First-principles data

NbW2VS8 in Pmm2, #25
functional: PBE+D3(BJ)
lattice constant a: 3.188 Å
lattice constant b: 11.94 Å
lattice constant c: 5.518 Å
density: 6.074 g/cm³
mean distance to the nearest neighbour: 2.393 Å
shortest distance from V to its first shell of neighbours: 2.363 Å

TiNbBr6 in Fm-3m, at 1 GPa
functional: DFT-PBEsol
lattice constant a: 10.08 Å
density: 4.019 g/cm³
mean distance to the nearest neighbour: 2.509 Å
mean distance from the Br site to its 2 nearest neighbours: 2.521 Å

Ga6InSb7 in Imm2, #44, ε_[010] = +0.75%, uniaxial
functional: DFT-PBEsol
lattice constant a: 4.366 Å
lattice constant b: 30.79 Å
lattice constant c: 6.142 Å
density: 5.574 g/cm³
mean distance to the nearest neighbour: 2.663 Å
shortest distance from Sb to its first shell of neighbours: 2.649 Å

BiSrBa in Imm2, #44
functional: DFT-PBE
lattice constant a: 5.257 Å
lattice constant b: 5.291 Å
lattice constant c: 18.69 Å
density: 5.544 g/cm³
mean distance to the nearest neighbour: 3.537 Å
shortest distance from Bi to its first shell of neighbours: 3.493 Å

cubic barium zirconium oxide, external pressure of 6 GPa
functional: DFT-PBE
lattice constant a: 4.179 Å
density: 6.291 g/cm³
mean distance to the nearest neighbour: 2.263 Å
measured: BaZrO3 (cubic perovskite, Pm-3m) at ambient pressure: a = 4.193 Å; BaZrO3 (cubic, Pm-3m) at ambient pressure: density = 6.26 g/cm³ (theoretical density)

Ga2PtCoBa in P21/c, #14
functional: DFT-PBE
lattice constant a: 8.181 Å
lattice constant b: 6.613 Å
lattice constant c: 8.074 Å
β of the conventional cell: 93.20 °

Cr3MgO6 in Cmmm, #65
functional: PBE+U
lattice constant a: 7.108 Å
lattice constant b: 9.938 Å
lattice constant c: 3.065 Å

Li6O2ClI in P4/mmm, #123
functional: DFT-PBE
lattice constant a: 4.023 Å
lattice constant c: 8.079 Å
density: 2.997 g/cm³
mean distance to the nearest neighbour: 2.150 Å